Computed values

- (11-20)-oriented KCuTe surface (P-6m2), 11.0 Å film: LDA ionization potential 4.09 eV
- In5AlAs6 (P-1), neutral In-on-Al antisite, 48-atom cell, from the pure elements: r²SCAN+rVV10 E_f 0.09 eV
- (110)-oriented PdCu2Al surface (F-43m), 4.2 Å film: TM workfunction 4.80 eV
- (110)-oriented V10Co surface (C2/m), 7.7 Å film: PBEsol workfunction 4.08 eV
- (001)-oriented Zr6NO2 surface (Pnnm), 9.7 Å film: vdW-DF2 near-Fermi-level density of states (DOS, window half-width ≈ 0.2 eV) 0.771 states/eV per atom
- AgSn2Sb (R-3m), lead-on-tin substitution (Pb(Sn)), 1 in 14: PET-OMAD-S (machine-learned potential) ΔE_sub 0.13 eV
- (100)-oriented LaNb2Al4 surface (I4/mmm), 3.5 Å film: HSE06 near-Fermi-level density of states (DOS, window half-width ≈ 0.2 eV) 0.938 states/eV per atom
- Ca3InN3 (Cmcm), (001) surface, 5.0 Å film: PBEsol ionization potential 3.57 eV
- (001)-oriented Ta2WMo8 surface (C2/m), 13.6 Å film: r²SCAN near-Fermi-level density of states (DOS, window half-width ≈ 0.2 eV) 0.763 states/eV per atom
- (110)-oriented Sc5Ru4In surface (P4/mmm), 4.5 Å film: r²SCAN surface energy γ 1.75 J/m2
- Cd3InAlO6 (R3m), neutral oxygen vacancy (V(O)) (site 6 of 6), 33-atom cell, from the pure elements: SevenNet-l3i5 (machine-learned potential) E_f 3.64 eV
- In2GaAl3As6 (P3m1), neutral aluminum vacancy (V(Al)) (site 1 of 3), 36-atom cell, from the pure elements: r²SCAN+rVV10 (remark: doubtful: it includes the strain energy of another functional's geometry) E_f 3.52 eV
- (100)-oriented ZrRhAg2 surface (I4/mmm), 7.6 Å film: PBEsol surface energy γ 1.89 J/m2
- TiAs (P213), (001) surface, 5.0 Å film: PBEsol surface energy γ 0.62 J/m2
- Fe2Pd3Ni, (100) film, about 12 Å thick ({112} on the underlying tetragonal axes), with Co for the outermost Fe: BLYP workfunction 3.90 eV
- (100)-oriented Mn2AlSi surface (I4/mmm), 5.6 Å film: HISS magnetic moment per atom 1.76 μ_B/atom
- BaNi4O8 (R-3m), tin-on-nickel substitution (Sn(Ni)) (site 1 of 2), 1 in 8: r²SCAN (remark: doubtful: it includes the strain energy of another functional's geometry) ΔE_sub -2.04 eV
- MgLa2Zn4Si3 (C222), lithium-on-zinc substitution (Li(Zn)) (site 1 of 3), 1 in 12: AM05 near-Fermi-level density of states (DOS, window half-width ≈ 0.4 eV) 0.298 states/eV per atom
- In3PAs2 (P21), neutral As vacancy (site 2 of 2), 24-atom cell: r²SCAN (remark: doubtful: the moment doesn't fit the electron count, so bands are partly filled on this k-mesh) M_tot per cell 0.667 μB, highest spin magnetic moment among all atomic sites 0.105 μB
- Mg6Ir2Rh (P-3m1): PET-OMAD-S (machine-learned potential) atomic volume 16.3 Å3/atom
- (010)-oriented In2AlAs2Sb surface (Cm), 6.5 Å film: TASK calculated lowest direct bandgap 1.452 eV
- (110)-oriented ScHfCu surface (I4mm), 4.4 Å film: HSE06 (remark: doubtful: it includes the strain energy of another functional's geometry) surface energy γ 1.40 J/m2
- (101)-oriented Co5CuGa4 surface (P4/mmm), 11.1 Å film: MACE-MPA-0 (machine-learned potential) surface energy γ 2.08 J/m2
- (11-20)-oriented La2CoAlO6 surface (R-3), 5.4 Å film: PBEsol+SOC (remark: doubtful) electron affinity (EA) 4.87 eV